Simulation summary

Within DFT-HSE06, a near-interfacial O atom occupying one C site in a stack of SiO2 on the polar planes of 4H-SiC (Si-coordinated site (CN = 4) in 4H-SiC, d = 0.5 Å from interface 1, (0001) Si face in contact with SiO2) (remark: one site in one model; its depth differs with its charge; this method missed its lab check) is found to have an ε_vert(+2 → +1) − E_VBM of 4H-SiC of 2.36 eV, a lattice relaxation energy following the vertical +2 → +1 transition of 0.86 eV, an ε_vert(+1 → +2) − E_VBM of 4H-SiC of 0.41 eV, a lattice relaxation energy following the vertical +1 → +2 transition of 1.08 eV and a ΔQ (+2/+1) of 2.6 amu^½ Å.